DFT (r2SCAN) gives orthorhombic yttrium ruthenium boride (YRu2B2) [Fddd] a free-carrier plasma frequency of 2.88 eV, a √⟨v_F²⟩ of 4.25 ×10⁵ m/s, an interconnect figure of merit ρλ of 27.0 ×10⁻¹⁶ Ω m², a plasma frequency along the direction where it is lowest of 1.72 eV, a maximum plasma frequency of 3.50 eV and a ρ × λ (best axis) of 19.5 ×10⁻¹⁶ Ω m². DFT (r2SCAN) predicts that monoclinic KBaB5O9 [P2_1/c] has a stiffness coefficient c46 of 1.7 GPa.